Calculated properties

CdI2-type VI2 [P-3m1] was studied in PBEsol+DMFT at 600 K, where its proportion of states on the magnetic ions at that gap's poorer edge equals 82 %.

Li2NiAlO4 [P-1] (double counting: following, kelvin: 600) was studied in PBEsol+DMFT at 600 K, where its proportion of states on the magnetic ions at that gap's poorer edge equals 0.0 %.